| Crystal | System | Theory | Remark | ¹⁷O quadrupolar coupling constant C_Q [MHz] | Asymmetry ηQ of the quadrupole coupling tensor |
|---|---|---|---|---|---|
| InGaZnO4 in a low-density amorphous state at 5.24 g/cm³ | O atom (bonded to 2 In and 1 Ga; 3.53 Å from the defect) at interstitial H (charge +1; as a hydroxyl; nearest metals Ga at 2.4 Å, In at 2.6 Å, Zn at 3.2 Å, Zn at 3.4 Å and Ga at 3.8 Å) | r2SCAN meta-GGA | such values missed their lab check; a learned potential made the glass; the structure isn't a minimum in HSE06 | 4.61 | 0.88 |